Calculated properties

The initial uptake of methylsilane with no inhibitor on bare Si(100), with buckled dimers (p(2×2)) versus dried amorphous SiO2, with strained, exposed Si and 1.4 free OH per nm² (precursor at 10 Pa) was studied in transition-state theory on HSE06-D3(BJ)//r²SCAN+rVV10 (no better than guessing on published processes) (remark: r2SCAN+rVV10 missed its lab check on sticking probabilities; first steps on ideal surfaces, not a film's selectivity; one patch of a glass that a learned potential made; the slab has a lower form; this approach missed its lab check on selectivity; uptake on bare Si may be too low), where its log10 of the uptake rate on bare Si over that on dried SiO2 (400 °C) equals 3.2.